Calculated properties

When a Ge_Al center in TlAlGeS3 (space group #11) is calculated with DFT-HSE06 (remark: further charges may be stable), the transition level (-1/+1) above Ev is 0.22 eV and the transition level (-1/+1) below Ec is 0.89 eV.
When a H_i center in SrSn3S4 (space group #6) is calculated with DD-RSH-CAM, the transition level (-1/+1) above Ev is 0.55 eV and the transition level (-1/+1) below Ec is 0.48 eV.
When a H_i center in antifluorite Mg2Sn is calculated with DFT-HSE06 (remark: further charges may be stable), the transition level (-1/+1) above Ev is 0.06 eV and the transition level (-1/+1) below Ec is 0.13 eV.
When Sr vacancy in Li2SrGeS4 (space group I-42m) is calculated with r2SCAN with HSE06 band edges (remark: further charges may be stable), the transition level (-1/+2) above Ev is 0.51 eV and the transition level (-1/+2) below Ec is 2.74 eV.
We ran DD-RSH-CAM on a V_C center in MgB2C2 (space group #64) (site 8f at 0 0.08 0.77) (remark: further charges may be stable) and found that its double donor level (+1/+2) above Ev is 0.89 eV, its double donor level (+1/+2) below Ec is 1.09 eV, its donor level (0/+1) above Ev is 1.20 eV and its donor level (0/+1) below Ec is 0.78 eV.
We ran DFT-HSE06 on a V_S center in cinnabar (HgS) (remark: further charges may be stable) and found that its transition level (0/+2) above Ev is 0.77 eV and its transition level (0/+2) below Ec is 1.53 eV.
We ran r2SCAN with HSE06 band edges on a Mn_V center in V2O5 (space group #9) (site 4a at 0 0.13 0) and found that its double donor level (+1/+2) above Ev is 1.59 eV, its double donor level (+1/+2) below Ec is 1.39 eV, its donor level (0/+1) above Ev is 1.75 eV, its donor level (0/+1) below Ec is 1.23 eV, its acceptor level (-1/0) above Ev is 2.41 eV and its acceptor level (-1/0) below Ec is 0.56 eV.
When Cr on Al's site in amorphous Al2O3 (mean over sites) is calculated with DFT-HSE06 (remark: this method failed its lab check; a learned potential made the glass; the carrier often lies away from the defect), the transition level (+1/+3) above Ev is 0.16 eV and the transition level (+1/+3) below Ec is 5.31 eV.